Simulation summary

At the LC-ωPBE-D3(BJ)/SMD//B3LYP-D4 with no outer waters level, the aqueous conversion of [Ti(C6H4O2)2(H2O)2] (distorted octahedral, singlet, ligand bound by 4 phenolic O) to [Ti(C6H4O2)(C6H5O2)(OH)(H2O)] (octahedral, singlet, ligand bound by 3 phenolic O and 1 phenolic OH, protonated at coordinated phenolic O) (balanced by liquid water; ligand, in any protonation state: catecholate) (remark: not checked against measurements) shows a standard Gibbs energy change (ΔG°, 25 °C) of -6.1 kJ mol⁻¹.
At the scalar-relativistic r2SCAN level, a pair of neutral Y and Cd atoms in vacuum (lowest electronic state found) shows a HOMO eigenvalue at an interatomic distance of 2.2 Å of -3.66 eV, a HOMO eigenvalue at an interatomic distance of 2.4 Å of -3.54 eV, a HOMO eigenvalue at an interatomic distance of 2.6 Å of -3.37 eV, a HOMO eigenvalue at an interatomic distance of 2.8 Å of -3.60 eV and a HOMO eigenvalue at an interatomic distance of 3 Å of -3.50 eV.
According to harmonic transition-state theory on optB88-vdW//rev-vdW-DF2, isomerization of the cyclic adsorbate cyclo[CCCH(O)CHCH]* to ring-opened CCHCHCH(C)O* on Ru(10-11) (remark: the same calculation in rev-vdW-DF2 missed its lab check on barriers; the saddle has no imaginary mode on a rigid slab; DFT didn't follow the whole path) has a log10 k_fwd (s⁻¹) at 200 °C of 10.4, a log10 k_fwd (s⁻¹) at 300 °C of 11.0, a log10 k_fwd (s⁻¹) at 400 °C of 11.4 and a log10(k_−1/s⁻¹), reverse step, T = 300 °C of 3.5.
According to CCSD(T)//ωB97X-D3(BJ), the gas-phase dissociation SnMeBr2 → SnBr2 + CH3 (remark: not checked against measurements) has a ΔE_diss(0 K) of 0.97 eV.
At the TASK on r2SCAN geometries level, ZnO (P63mc) with In on 1.39% of the Zn sites (5.9×10²⁰ cm⁻³) (periodic array of neutral dopants, at the undoped r2SCAN lattice, no spin-orbit coupling) (remark: not checked against measurements) shows an E_F − E_C (rigid-band approximation, undoped host at the same electron concentration) of 0.789 eV and a N(E_F) of the undoped host with rigid bands filled to the same electron concentration of 1.4e+21 per eV per cm³.
According to scalar-relativistic CCSD(T), a pair of neutral B and Pt atoms in vacuum (lowest electronic state found, spin-unrestricted) (remark: unlike r2SCAN's) has a net number of unpaired spins at a separation of 0.2 Å of 1 and a net number of unpaired spins at a separation of 0.25 Å of 1.
According to r2SCAN+rVV10, the etch step (*O)4Si + HF(g) + NH3(g) → (*O)3SiF + *OH + NH3(g) (HF breaking the Si-O back bond, with NH3 as the proton's relay) on bare α-quartz SiO2(0001), closed by siloxane bridges (1.44 nm² cell) (remark: not checked against measurements) has a simultaneous adsorption energy of both reactant molecules (below zero when bound) of -0.99 eV and a rxn energy (sep. reactants → sep. products, best site found) of -1.14 eV.
At the B2GP-PLYP-D3(BJ)//ωB97X-D3(BJ) level, the gas-phase dissociation Ru(EtCp)Me(CO) → RuMe(CO) + EtCp (remark: not checked against measurements) shows a ΔE_diss(0 K) of 4.10 eV.
At the ωB97M-V without VV10//ωB97X-D3(BJ) level, gaseous GaMe(OAc) (name: (acetato)(methyl)gallium) (remark: not checked against measurements) shows an orientationally averaged static electronic polarizability of 11.5 Å³.
According to HSE06, hexagonal wurtzite Al0.75Sc0.25N having Zn on 12.5% of its cation sites and compensating vacancies on 4.17% of its N sites (stress-free, one quasi-random Al30Sc12Zn6N46 cell, single domain) (remark: not checked against measurements) has an elastic stiffness coefficient c11 (Voigt notation) of 274 GPa, an elastic stiffness coefficient c12 (Voigt notation) of 131 GPa, an elastic stiffness coefficient c13 (Voigt notation) of 112 GPa, an elastic stiffness coefficient c33 (Voigt notation) of 203 GPa and an elastic stiffness coefficient c44 (Voigt notation) of 93 GPa.
At the B3LYP-D4/C-PCM level, the second transition state (TS2) in the mechanism by which H3PO4 cleaves the Si–O bond of Si(OH)3-OSiH3 (a cluster representing SiO2) in water (3 further explicit waters, etchant at 1 mol/L, associative path; at this point: H transfer) shows a Si–O distance to the leaving group of 1.833 Å and an imaginary frequency magnitude of 562 1/cm.
At the RPBE on r2SCAN geometries level, Al diffusion via vacancies in molybdenum phosphide in P-6m2 (on P's site, paired with a vacancy of P) (remark: not checked against measurements) shows a solute–vacancy binding energy (positive = attractive) of -0.01 eV.
According to HSE06 on r2SCAN geometries, a Ga atom (bonded to 3 O and 1 H; to 4 O without the defect; 1.85 Å from the defect) at an O vacancy holding two H (charge 0; as two H on metals; the missing O was bonded to 2 Ga and 1 Zn; nearest metals Ga at 1.7 Å, Ga at 1.9 Å, Zn at 3.4 Å, In at 3.9 Å and Ga at 4.1 Å) in low-density a-InGaZnO4 (ρ = 5.24 g/cm³) (remark: such values missed their lab check; a learned potential made the glass) has a nuclear quadrupole coupling constant C_Q of ⁷¹Ga of 35.2 MHz.
According to LAK, tetragonal pentamolybdenum trisilicide (remark: not checked against measurements) has a ballistic conductance per unit area across the (001) plane of 0.418 ×10¹⁵ S/m², a ballistic conductance per unit area across the (100) plane of 0.492 ×10¹⁵ S/m², a ballistic conductance per unit area across the (110) plane of 0.456 ×10¹⁵ S/m², a ballistic conductance per unit area across the (101) plane of 0.437 ×10¹⁵ S/m², a ballistic conductance per unit area across the (111) plane of 0.445 ×10¹⁵ S/m² and a mean ballistic G/A, averaged over all planes of 0.462 ×10¹⁵ S/m².
According to rev-vdW-DF2, Zr_Mo in free-standing monolayer 2H-MoSe2 (remark: such values missed their lab check) has a (1+/0) level relative to the valence band maximum of -0.20 eV, a (1+/0) level's depth below the conduction band minimum of 1.69 eV, an absolute (+1/0) transition level (vacuum level = 0) of -5.73 eV, a (0/1-) level relative to the valence band maximum of 0.51 eV, a (0/1-) level's depth below the conduction band minimum of 0.98 eV and an absolute (0/-1) transition level (vacuum level = 0) of -5.02 eV.
According to CCSD(T)//ωB97X-D3(BJ), the gas-phase dissociative ionization e⁻ + Me-amd → CH3NCNCH3 + CH3⁺ + 2 e⁻ (parent molecule: the neutral radical of the N,N'-dimethylacetamidinato ligand) (remark: not checked against measurements) has a thermochemical threshold at 0 K of 10.92 eV.
At the PBEsol level, the band of the O-H stretch of OH bonded to Ge (4 modes per cell) at the reacting site before the step O-H* + SiMe3(NMe2) → O-SiMe3* + HNMe2 on Ge(100)-(2×1), with one OH and one H on each dimer, and every OH on the same side of the row (1.3 nm² cell) (remark: not checked against measurements) shows an IR intensity per cell with the field normal to the surface of 65 km/mol.
At the PBEsol + defect scattering theory level, C on Si's site in Ta2Si in I4/mcm (remark: not checked against measurements; spin-orbit coupling would change it) shows an average residual resistivity per at.% over crystal directions, dilute limit of 13.8 μΩ cm per at.%.
At the DD-PBE0 on HSE06 geometries level, a Ga-for-Ti substitution (Ga(Ti)) in rutile (titanium dioxide) (charge 0, spin 1/2, about C1 symmetry) shows a N↑ − N↓ summed over all Ga atoms of -0.01 electrons, a N↑ − N↓ summed over all O atoms of 1.07 electrons and a N↑ − N↓ summed over all Ti atoms of -0.06 electrons.
At the HSE06 level, C in an interstitial position (C(i)) in β-silicon nitride (net spin 0 μB at charge +4 and 1 μB at charge +3) (remark: an unsure charge correction; such energies were too low in their lab check) shows a classical (Franck-Condon) emission energy for radiative electron capture at charge +4 of 4.45 eV and a vertical photoionization energy for hole emission from charge state +4 of 1.31 eV.
At the r2SCAN-D4//ωB97X-D3(BJ) level, the gas-phase dissociative ionization e⁻ + Rh(C2H4)(CO) → Rh(C2H4)⁺ + CO + 2 e⁻ (remark: not checked against measurements) shows a thermochemical threshold at 0 K of 9.29 eV.
According to HSE06 on r2SCAN+rVV10 geometries, oxygen-deficient antipolar Pbca Hf0.5Zr0.5O2 with cation fractions of 6.25% La and 6.25% Al compensated by vacancies at 3.12% of the oxygen positions (stress-free, one quasi-random Hf14Zr14La2Al2O62 cell) (remark: not checked against measurements) has a calculated E_gap (counting any defect levels) of 5.28 eV.
At the LAK on r2SCAN geometries level, an O atom (bonded to 3 In; 3.59 Å from the defect) at an O vacancy (charge +2; the missing O was bonded to 3 In and 1 Zn; nearest metals Zn at 2.1 Å, In at 2.2 Å, In at 2.3 Å, In at 2.3 Å and Ga at 3.4 Å) in amorphous In-Ga-Zn-O (In:Ga:Zn = 10:1:1) (remark: such values missed their lab check; a learned potential made the glass) shows an oxygen-17 quadrupolar coupling C_Q of 4.47 MHz.
At the r2SCAN level, a H-for-O substitution (H(O)) in bixbyite yttrium oxide (remark: this charge state isn't settled) shows a minimum H–Y interatomic distance in charge state +1 of 2.33 Å, a H displacement from the ideal lattice site, charge state +1 of 0.03 Å, a minimum H–Y interatomic distance in charge state 0 of 2.28 Å, a H displacement from the ideal lattice site, charge state 0 of 0.17 Å, a minimum H–Y interatomic distance in charge state -1 of 2.27 Å and a H displacement from the ideal lattice site, charge state -1 of 2.30 Å.